Computed values

r²SCAN gives the (0001) surface of Fe3Ge2 [R-3m] (ending in 2 Ge over 3 Fe) an E_vac − EF of 5.08 eV.

HSE predicts that Zn migration by the vacancy mechanism in Sc2O3 [Ia-3] (bixbyite, on Sc's site, paired with a vacancy of Sc, charge -4) (remark: The guest and the vacancy have formal charges of one sign, so they may repel, and be kept together only by the definition) has an Em (3D) of 2.38 eV and a highest saddle-point energy for solute jumps of 1.48 eV.

r2SCAN with HSE06 band edges predicts that Fe_Ge in Ba2GeO4 (barium orthogermanate) [P21/c] (remark: further charges may be stable) has a luminescence band width at 300 K for capture of an electron by the defect with charge 0 of 0.79 eV.

r2SCAN+rVV10 with HSE06 band edges gives V_S in RhSF [P3m1] (remark: further charges may be stable) a (0/-) CTL above the VBM of 1.03 eV, a (0/-) CTL below the CBM of 1.01 eV, a (-/2-) CTL above the VBM of 1.62 eV and a (-/2-) CTL below the CBM of 0.43 eV.

r²SCAN gives the (101) surface of BaLa2FeS5 [I4/mcm] (outermost layer half a layer of S, subsurface La, from the bulk band edges) an electron affinity χ of 4.03 eV.

r2SCAN with HSE06 band edges gives a vanadium-for-Ge substitution in CaGeO3 (calcium metagermanate) [P-1] (site 2i at 0.28 0.77 0.5) a zero-phonon line (ZPL) for hole capture at q = 0 of 3.33 eV, a dFC (hole capture, initial charge state 0) of 1.24 eV, an average vibrational quantum for hole capture by a center of charge 0 of 77 meV, a lower-bound Huang-Rhys factor for capture of a hole by the defect with charge 0 of 16.2, a classical barrier ΔEb for non-radiative hole capture in the 0 charge state of 0.88 eV and a free-to-bound emission peak (radiative hole capture, initial q = 0) of 2.09 eV.

r²SCAN gives a nearest-neighbor Ca_Y–Si_Y pair in cubic yttrium oxide [Ia-3] an E_bind (positive = bound) for (Ca_Y–Si_Y)^{•} formed from Ca_Y′ + Si_Y^{••} of 0.78 eV, an E_bind (positive = bound) for (Ca_Y–Si_Y)^{×} formed from Ca_Y′ + Si_Y^{•} of 0.46 eV and an E_bind (positive = bound) for (Ca_Y–Si_Y)′′ formed from Ca_Y′ + Si_Y′ of -0.19 eV.

r2SCAN+U+rVV10 gives the (001) surface of rokühnite (FeCl2·2H2O) (outermost layer Cl, subsurface 2 H) a surface energy γ of 0.45 J/m².

r2SCAN with HSE06 band edges predicts that interstitial Cu in CaCN2 [R-3m] (in the growth that favours it most) (remark: further charges may be stable) has a defect formation energy at the valence band maximum (q = +2) of 0.57 eV, a defect formation energy at the valence band maximum (q = +1) of 0.52 eV, a defect formation energy at the valence band maximum (q = 0) of 3.88 eV, a defect formation energy at the valence band maximum (q = -1) of 7.18 eV, a defect formation energy at the valence band maximum (q = -2) of 12.29 eV and a defect formation energy at the valence band maximum (q = -3) of 17.19 eV.

r2SCAN with HSE06 band edges predicts that Cl_O in ordered Ba0.5Ca0.5O [Pnma] (site 4c at 0.16 0.25 0.75) (remark: further charges may be stable) has a number of unpaired electrons (q = +1) of 0.00 and a number of unpaired electrons (q = 0) of 1.

r²SCAN predicts that the (211) surface of Y3Cu3Sb4 [I-43d] (ending in Sb over Y and, on the other side, ending in Cu over Sb) has an average surface energy of the two slab faces of 1.13 J/m² and a mean direction-averaged surface stress (tensile positive) of 1.1 N/m.

r2SCAN+rVV10 predicts that IrI2Cl [C2/m] has a depth of the monolayer valence band maximum below the vacuum level of 5.68 eV, an electron affinity of the monolayer of 3.91 eV, a vertical distance between the top and bottom atoms of a layer of 3.00 Å, an interlayer spacing in the crystal of 6.38 Å and a shortest interlayer contact of 3.95 Å.

HSE predicts that the (100) surface of rock-salt lead telluride (outermost layer PbTe, subsurface PbTe, from the bulk band edges) has an ionization energy of 4.90 eV. In the lab, PbTe (Fm-3m) shows an ionisation energy of 5 eV (sum of gap and electron affinity).

r2SCAN+rVV10 predicts that a self-localized hole in ScSb3Te6 [R-3m] (remark: no self-trapped carrier was found) has a polaron self-trapping energy of 0.00 eV.

r2SCAN+rVV10 gives the (20-1) surface of Tl2Sn2S3 [C2/c] (outermost layer TlSnS, subsurface S) an outward relaxation of surface S atoms relative to the slab center of -0.01 Å, an outward relaxation of surface Tl atoms relative to the slab center of 0.15 Å and an outward relaxation of surface Sn atoms relative to the slab center of -0.35 Å.

r2SCAN with HSE06 band edges gives Pt_In in PtIn6Ge2O9 [Fm-3m] a (2-/3-) CTL above the VBM of 1.98 eV and a (2-/3-) CTL below the CBM of 0.56 eV.

r2SCAN+rVV10 predicts that neutral V_Se in ordered W0.875Mo0.125Se2 [P-6m2] (site 6n at 0.5 0.5 0.37, Se-rich) has an E_f of 3.08 eV.

r²SCAN gives the (001) surface of SrPtAuSn2 [P4/nmm] (outermost layer Sr, subsurface Sn) an E_vac − EF of 2.23 eV.

r²SCAN gives the (001) surface of Eu2W3O12 (europium(III) tungstate) [C2/c] (outermost layer O, subsurface WO) a surface energy γ of 0.72 J/m².

r²SCAN predicts that a small electron polaron in Mg2CdO3 [P-3m1] (remark: no self-trapped carrier was found) has a polaron self-trapping energy of 0.00 eV.

PBE0 predicts that Ga on Hf's site next to a vacancy of O in HfZrO4 [Pc] (an ordered alloy) has an E_bind (positive = bound) for (Ga_Hf–V_O)^{••} formed from Ga_Hf^{×} + V_O^{••} of 0.79 eV, an E_bind (positive = bound) for (Ga_Hf–V_O)^{•} formed from Ga_Hf′ + V_O^{••} of 1.14 eV, an E_bind (positive = bound) for (Ga_Hf–V_O)′ formed from Ga_Hf′ + V_O^{×} of 1.28 eV, an E_bind (positive = bound) for (Ga_Hf–V_O)′′ formed from Ga_Hf′ + V_O′ of 1.27 eV and an E_bind (positive = bound) for (Ga_Hf–V_O)′′′ formed from Ga_Hf′ + V_O′′ of 1.37 eV.

r2SCAN+rVV10 gives a pair of S_Se and Se_S antisite defects in ordered GeSe0.5S0.5 [R3m] (charge: 0) an antisite pair formation energy (nearby sites) of -0.10 eV.

r2SCAN+rVV10 gives the (110) surface of SnGeO3 [P21/c] (outermost layer Sn, subsurface 2 O) an outward relaxation of surface Sn atoms relative to the slab center of -0.54 Å.

r2SCAN with HSE06 band edges predicts that C on O's site in Sr2GeO4 [Pna21] (site 4a at 0.14 0.33 0.61) has a (4+/3+) CTL above the VBM of 2.30 eV, a (4+/3+) CTL below the CBM of 3.17 eV, a (-/2-) CTL above the VBM of 4.03 eV and a (-/2-) CTL below the CBM of 1.45 eV.